compound; symmetry; case; functional; remark; theoretical widest gap near the Fermi level [eV]; theoretical gap between filled and empty levels [eV]; expt.
Ga3NO3; R-3m, rhombohedral; neutral vacant Ga site (VGa) (next to 6 O), supercell size: 28 atoms; PBE; -; 1.893; 0.000; -
GeSi2N4; Imma, orthorhombic; -; PBE+D3; -; 1.908; 1.908; -
monoclinic HfO2; P21/c; La substituting for Hf, 1 in 8; PBEsol; -; 3.986; 0.000; undoped HfO2 (monoclinic, P21/c): band gap 6.0 eV (approximate)
Sn2SiGeO8; Immm; -; HSE06@PBE; -; 3.302; 3.302; -
WMo2S6; -; neutral W-on-Mo antisite in a sheet, 36-atom cell; HSE06; -; 2.344; 2.344; -
ordered Mg0.375Zn0.625Te; Pmm2, orthorhombic; neutral vacant Te site (VTe) (site 5 of 5), supercell size: 32 atoms; PBE; -; 1.386; 1.386; -
Zr2SiGeO8; I-4, tetragonal; neutral native O interstitial (O(i)), supercell size: 24 atoms; HSE06@PBE; -; 5.978; 5.978; -
GaAl7P8; R3m; neutral P vacancy (site 8 of 8), 48-atom cell; LDA; doubtful: the moment doesn't fit the electron count, so bands are partly filled on this k-mesh; 0.748; 0.000; -
Ge5Si7; P3m1; -; HSE03; -; 0.823; 0.823; -
Hf3SSe5; Cm, monoclinic; neutral vacant Se site (VSe) (site 1 of 5), supercell size: 27 atoms; RPBE; -; 0.942; 0.000; -
HfZrN2I2; R3m, rhombohedral; neutral Cu at an interstitial site (Cu(i)), supercell size: 24 atoms; PBEsol; -; 0.539; 0.000; -
La2TaNbO8; P2, monoclinic; -; LAK; -; 4.065; 4.065; -